Zn$_{3}$Cd$_{2}$Se$_{2}$Te$_{3}$ [#8] was studied in DFT (r2SCAN), where its avg. NN distance at the Zn site (4 neighbors) equals 2.596 Å.

Within DFT-PBEsol, Al$_{3}$InZn$_{2}$O$_{8}$ [#8] is found to have an avg. NN distance at the Zn site (4 neighbors) of 1.961 Å.

Within DFT-PBEsol, ordered ZnS0.25Se0.25Te0.5 [Pm] is found to have an avg. NN distance at the Zn site (4 neighbors) of 2.512 Å.

Within DFT (LDA), Zn$_{2}$SiO$_{4}$ [#121] (remark: doubtful) is found to have an avg. NN distance at the Zn site (4 neighbors) of 1.945 Å.

SnZnGe$_{2}$O$_{4}$ [#8] was studied in rev-vdW-DF2, where its avg. NN distance at the Zn site (4 neighbors) equals 2.150 Å.